formula  system  functional  remark  result
low-density a-InGaZnO4 model with ρ = 5.24 g·cm⁻³  O atom (bonded to 1 Ga and 3 Zn; 3.09 Å from the defect) at an O vacancy (charge +2; the missing O was bonded to 1 In, 1 Ga and 1 Zn; nearest metals In at 2.2 Å, Zn at 2.7 Å, Ga at 2.8 Å, Zn at 3.0 Å and Zn at 3.2 Å)  r2SCAN meta-GGA  such values missed their lab check; a learned potential made the glass  quadrupole coupling C_Q of ¹⁷O 1.86 MHz; field-gradient asymmetry η 0.86
amorphous In-Ga-Zn-O (In:Ga:Zn = 1:4:1)  O atom (bonded to 2 In and 2 Zn; to 2 In and 1 Zn without the defect; 2.79 Å from the defect) at interstitial H (charge -1; as H on metal; nearest metals Ga at 1.6 Å, Zn at 2.5 Å, Ga at 2.7 Å, In at 2.9 Å and In at 3.3 Å)  r2SCAN meta-GGA  such values missed their lab check; a learned potential made the glass; usually not the lowest form at this charge; the sign means little, as η is near 1  quadrupole coupling C_Q of ¹⁷O -3.65 MHz; field-gradient asymmetry η 0.91
amorphous GaZnO_x (Ga/Zn = 1/1)  O atom (bonded to 1 Ga and 3 Zn; 3.51 Å from the defect) at an O vacancy holding one H (charge -1; as H on metal; the missing O was bonded to 2 Ga and 1 Zn; nearest metals Ga at 1.9 Å, Zn at 1.9 Å, Ga at 2.4 Å, Zn at 3.2 Å and Ga at 3.3 Å)  HSE06 on r²SCAN geometries  such values missed their lab check; a learned potential made the glass; metals trap two of the electrons, and in HSE06 such forms are almost never as stable as charge +1  quadrupole coupling C_Q of ¹⁷O -2.23 MHz
amorphous In-Ga-Zn-O (In:Ga:Zn = 5:1:6)  O atom (bonded to 1 In and 3 Zn; 3.13 Å from the defect) at interstitial H (charge -1; as a hydroxyl; nearest metals Zn at 2.4 Å, Ga at 2.5 Å, Zn at 2.6 Å, In at 2.8 Å and In at 3.0 Å)  HSE06 on r²SCAN geometries  such values missed their lab check; a learned potential made the glass; it may ionize in a larger cell; metals trap two of the electrons, and in HSE06 such forms are almost never as stable as charge +1  quadrupole coupling C_Q of ¹⁷O -3.19 MHz
amorphous InGaO_x (In/Ga = 1/1)  O atom (bonded to 1 In and 3 Ga; 3.44 Å from the defect) at interstitial H (charge -1; as H on metal; nearest metals In at 1.9 Å, In at 2.0 Å, Ga at 2.6 Å, In at 2.9 Å and Ga at 3.4 Å)  LAK on r²SCAN geometries  such values missed their lab check; a learned potential made the glass; usually not the lowest form at this charge; includes a lasting rearrangement of the glass  quadrupole coupling C_Q of ¹⁷O -2.00 MHz
amorphous In-Ga-Zn oxide (In:Ga:Zn = 1:1:4)  O atom (bonded to 4 Zn; 3.86 Å from the defect) at an O vacancy holding two H (charge 0; as two H on metals; the missing O was bonded to 1 Ga and 2 Zn; nearest metals Zn at 1.8 Å, Zn at 1.9 Å, Ga at 2.4 Å, Zn at 3.3 Å and Ga at 3.3 Å)  LAK on r²SCAN geometries  such values missed their lab check; a learned potential made the glass; the sign means little, as η is near 1  quadrupole coupling C_Q of ¹⁷O 2.13 MHz
amorphous In-Ga-Zn oxide (In:Ga:Zn = 2:2:1)  O atom (bonded to 2 Ga and 1 Zn at 1.83 to 1.94 Å), defect-free, quenched sample 8  r²SCAN with semicore states  such values missed their lab check; a learned potential made the glass  quadrupole coupling C_Q of ¹⁷O 5.85 MHz
amorphous In-Ga-Zn-O (In:Ga:Zn = 1:3:2)  O atom (bonded to 1 Ga and 2 Zn at 1.85 to 1.95 Å), pristine, quenched model 1  LAK on r²SCAN geometries  such values missed their lab check; a learned potential made the glass  quadrupole coupling C_Q of ¹⁷O 4.17 MHz
amorphous InGaO_x (In/Ga = 3/1)  O atom (bonded to 4 In; 2.54 Å from the defect) at an O vacancy holding two H (charge 0; as two H on metals; the missing O was bonded to 3 In; nearest metals In at 1.9 Å, In at 2.1 Å, In at 2.1 Å, In at 3.7 Å and In at 3.7 Å)  r2SCAN meta-GGA  such values missed their lab check; a learned potential made the glass  quadrupole coupling C_Q of ¹⁷O 2.85 MHz; field-gradient asymmetry η 0.41
amorphous In-Ga-Zn oxide (In:Ga:Zn = 2:1:1)  O atom (bonded to 3 In and 1 Zn; 3.80 Å from the defect) at interstitial H (charge -1; as H on metal; nearest metals Zn at 1.7 Å, In at 2.0 Å, Ga at 2.7 Å, In at 3.2 Å and In at 3.3 Å)  LAK on r²SCAN geometries  such values missed their lab check; a learned potential made the glass; usually not the lowest form at this charge  quadrupole coupling C_Q of ¹⁷O -2.27 MHz
amorphous In-Ga-Zn-O (In:Ga:Zn = 2:1:3)  O atom (bonded to 1 In, 1 Ga and 1 Zn; 3.82 Å from the defect) at an O vacancy (charge 0; the missing O was bonded to 1 In and 2 Zn; nearest metals In at 1.2 Å, Zn at 2.3 Å, Zn at 2.4 Å, In at 3.0 Å and Zn at 3.1 Å)  r2SCAN meta-GGA  such values missed their lab check; a learned potential made the glass; includes a lasting rearrangement of the glass  quadrupole coupling C_Q of ¹⁷O 4.82 MHz; field-gradient asymmetry η 0.67
amorphous In-Ga-Zn-O (In:Ga:Zn = 3:1:1)  O atom (bonded to 1 In and 2 Ga; 3.53 Å from the defect) at interstitial H (charge -1; as a hydroxyl; nearest metals Zn at 2.3 Å, Zn at 2.5 Å, In at 2.5 Å, In at 2.8 Å and Ga at 3.0 Å)  r2SCAN meta-GGA  such values missed their lab check; a learned potential made the glass; metals trap two of the electrons, and in HSE06 such forms are almost never as stable as charge +1; includes a lasting rearrangement of the glass  quadrupole coupling C_Q of ¹⁷O 6.01 MHz; field-gradient asymmetry η 0.61
amorphous In-Ga-Zn-O (In:Ga:Zn = 1:1:2)  O atom (bonded to 2 In and 2 Ga; 3.94 Å from the defect) at interstitial H (charge -1; as H on metal; nearest metals Ga at 1.6 Å, Ga at 2.4 Å, In at 2.4 Å, Zn at 2.5 Å and Zn at 3.2 Å)  LAK on r²SCAN geometries  such values missed their lab check; a learned potential made the glass; usually not the lowest form at this charge  quadrupole coupling C_Q of ¹⁷O 1.38 MHz
amorphous InGaO_x (In/Ga = 1/5)  O atom (bonded to 1 In and 2 Ga at 1.84 to 2.07 Å) (the lower in coupling of 2 such), pristine, quenched model 1  LAK on r²SCAN geometries  such values missed their lab check; a learned potential made the glass  quadrupole coupling C_Q of ¹⁷O 4.55 MHz
amorphous In-Ga-Zn-O (In:Ga:Zn = 1:2:1)  O atom (bonded to 2 In and 1 Ga; 3.96 Å from the defect) at interstitial H (charge -1; as H on metal; nearest metals Ga at 1.7 Å, In at 2.1 Å, In at 2.4 Å, Zn at 2.8 Å and In at 3.0 Å)  LAK on r²SCAN geometries  such values missed their lab check; a learned potential made the glass; usually not the lowest form at this charge; includes a lasting rearrangement of the glass  quadrupole coupling C_Q of ¹⁷O 5.25 MHz
amorphous InZnO_x (In/Zn = 1/1)  O atom (neighbours Zn at 2.01 Å (which has 4 O), In at 2.07 Å (4 O), In at 2.20 Å (6 O); 2.69 Å from the defect) at an O vacancy (charge +2; the missing O was bonded to 2 In and 2 Zn; nearest metals Zn at 2.1 Å, In at 2.3 Å, In at 2.5 Å, Zn at 3.0 Å and Zn at 3.1 Å)  HSE06 on r²SCAN geometries  such values missed their lab check; a learned potential made the glass  quadrupole coupling C_Q of ¹⁷O -2.82 MHz; field-gradient asymmetry η 0.04
amorphous In-Ga-Zn-O (In:Ga:Zn = 4:2:3)  O atom (bonded to 2 In, 1 Ga and 1 Zn; 3.46 Å from the defect) at an O vacancy (charge +2; the missing O was bonded to 3 In; nearest metals In at 2.3 Å, In at 2.4 Å, In at 2.7 Å, Ga at 3.0 Å and Zn at 3.1 Å)  LAK on r²SCAN geometries  such values missed their lab check; a learned potential made the glass; includes a lasting rearrangement of the glass  quadrupole coupling C_Q of ¹⁷O -2.85 MHz
amorphous In-Ga-Zn-O (In:Ga:Zn = 2:3:1)  O atom (bonded to 1 In, 1 Ga and 1 Zn at 1.85 to 2.07 Å), pristine, quenched model 2  r²SCAN with semicore states  such values missed their lab check; a learned potential made the glass  quadrupole coupling C_Q of ¹⁷O 6.50 MHz
amorphous In-Ga oxide (In:Ga = 1:2)  O atom (neighbours Ga at 1.80 Å (which has 4 O), Ga at 1.97 Å (5 O), In at 2.16 Å (6 O), In at 2.30 Å (5 O); 2.64 Å from the defect) at interstitial H (charge -1; as H on metal; nearest metals In at 1.9 Å, In at 1.9 Å, Ga at 2.7 Å, Ga at 2.8 Å and Ga at 3.3 Å)  r2SCAN meta-GGA  such values missed their lab check; a learned potential made the glass; usually not the lowest form at this charge; the sign means little, as η is near 1  quadrupole coupling C_Q of ¹⁷O 2.81 MHz; field-gradient asymmetry η 0.90
amorphous InZnO_x (In/Zn = 5/1)  O atom (bonded to 3 In; 3.79 Å from the defect) at an O vacancy holding one H (charge -1; as H on metal; the missing O was bonded to 3 In; nearest metals In at 1.9 Å, In at 2.0 Å, In at 2.4 Å, In at 2.7 Å and Zn at 4.0 Å)  HSE06 on r²SCAN geometries  such values missed their lab check; a learned potential made the glass; the structure isn't a minimum in HSE06; it may ionize in a larger cell; metals trap two of the electrons, and in HSE06 such forms are almost never as stable as charge +1  quadrupole coupling C_Q of ¹⁷O 7.63 MHz
amorphous In-Ga-Zn-O (In:Ga:Zn = 3:1:2)  O atom (bonded to 3 In and 1 Zn; 3.34 Å from the defect) at an O vacancy holding one H (charge +1; as H on metal; the missing O was bonded to 4 In; nearest metals In at 2.1 Å, In at 2.3 Å, In at 2.3 Å, In at 2.5 Å and Ga at 3.5 Å)  r2SCAN meta-GGA  such values missed their lab check; a learned potential made the glass  quadrupole coupling C_Q of ¹⁷O -1.84 MHz; field-gradient asymmetry η 0.35
amorphous In2O3  O atom (bonded to 3 In; 2.35 Å from the defect) at an O vacancy holding two H (charge +2; as one H on metal and a hydroxyl; the missing O was bonded to 4 In; nearest metals In at 2.0 Å, In at 2.1 Å, In at 2.7 Å, In at 2.8 Å and In at 3.8 Å)  HSE06 on r²SCAN geometries  such values missed their lab check; a learned potential made the glass  quadrupole coupling C_Q of ¹⁷O 3.62 MHz
amorphous In-Ga-Zn-O (In:Ga:Zn = 2:1:2)  O atom (bonded to 3 In; 3.08 Å from the defect) at an O vacancy holding one H (charge -1; as H on metal; the missing O was bonded to 3 In and 1 Ga; nearest metals Ga at 1.6 Å, In at 2.2 Å, In at 2.4 Å, In at 2.5 Å and Ga at 3.4 Å)  r2SCAN meta-GGA  such values missed their lab check; a learned potential made the glass; it may ionize in a larger cell; metals trap two of the electrons, and in HSE06 such forms are almost never as stable as charge +1; includes a lasting rearrangement of the glass  quadrupole coupling C_Q of ¹⁷O 5.13 MHz; field-gradient asymmetry η 0.12
amorphous InZnO_x (In/Zn = 1/5)  O atom (bonded to 1 In and 3 Zn at 1.97 to 2.17 Å), pristine, quenched model 1  HSE06 on r²SCAN geometries  such values missed their lab check; a learned potential made the glass  quadrupole coupling C_Q of ¹⁷O -1.89 MHz
amorphous In-Ga-Zn-O (In:Ga:Zn = 3:2:1)  O atom (bonded to 3 In and 1 Zn at 1.99 to 2.27 Å), pristine, quenched model 2  LAK on r²SCAN geometries  such values missed their lab check; a learned potential made the glass  quadrupole coupling C_Q of ¹⁷O 1.72 MHz